Computed values

[PET-MAD-S 1.6 (machine-learned potential)] HfZrNi4B4 (Cmmm), +2.4% shear deformation between [001] and [010] (remark: without LO-TO splitting): top optical phonon = 553 cm⁻¹
[GGA-PBEsol] CrB-type niobium monoboride (remark: without LO-TO splitting): top optical phonon = 618 cm⁻¹
[r2SCAN meta-GGA] Mg3Y6Al2In (Immm), +3% shear strain between [010] and [001] (remark: without LO-TO splitting): top optical phonon = 253 cm⁻¹
[PET-OMat-S (machine-learned potential)] Zn2Ni3Si (R-3m) (remark: without LO-TO splitting): top optical phonon = 488 cm⁻¹
[r2SCAN meta-GGA] Fr2LuAgBr6 (Fm-3m), +1.5% uniaxial strain along [110] (remark: without LO-TO splitting): top optical phonon = 182 cm⁻¹
[PET-OMat-S (machine-learned potential)] CaHfCu2 (P4/mmm) (remark: without LO-TO splitting): top optical phonon = 189 cm⁻¹
[MACE-MPA-0 (machine-learned potential)] TiNb5 (Cmmm), at 7.5 GPa (remark: without LO-TO splitting): top optical phonon = 230 cm⁻¹
[PET-OMat-S (machine-learned potential)] Nb5Pd (Cmmm), -1% biaxial strain in the (010) plane (remark: without LO-TO splitting): top optical phonon = 230 cm⁻¹
[MACE-MPA-0 (machine-learned potential)] Ba2RuCuN (P4/mmm) (remark: without LO-TO splitting): top optical phonon = 454 cm⁻¹
[r2SCAN meta-GGA] Ca3Sc4O9 (R-3) (remark: without LO-TO splitting): top optical phonon = 780 cm⁻¹
[r2SCAN meta-GGA] KB3S5 (P1), -2.4% uniaxial strain along [010] (remark: without LO-TO splitting): top optical phonon = 975 cm⁻¹
[GGA-PBEsol] V3W5 (Im-3m), -1.5% biaxial strain parallel to (110) (remark: without LO-TO splitting): top optical phonon = 318 cm⁻¹
[HSE06 hybrid DFT] In3AlP2As2 (P3m1) (remark: without LO-TO splitting): top optical phonon = 379 cm⁻¹
[r²SCAN+D3(BJ)] Na2TeI6 (P-31m) (remark: without LO-TO splitting): top optical phonon = 179 cm⁻¹
[rev-vdW-DF2] tau-manganese aluminum (remark: without LO-TO splitting): top optical phonon = 337 cm⁻¹
[GGA-PBEsol] LaPdNiZn (R3m) (remark: without LO-TO splitting): top optical phonon = 228 cm⁻¹